First-principles data

compound; case; theory; remark; surface excess stress parallel to the cell edge of length 5.11 Å (positive values indicate tension) [N/m]; surface stress perpendicular to the 5.11 Å cell edge (tensile positive) [N/m]; absolute shear surface stress along the 5.11 Å lattice vector [N/m]
free-standing (010) slab of monoclinic (P21/c) Hf₀.₅Zr₀.₅O₂ with 2 cation layers; alternately stacked hafnium and zirconium planes, uncoated; r2SCAN+rVV10; "not checked against measurements; it may have no barrier to the lower form; only metastable"; 0.49; 0.62; 1.31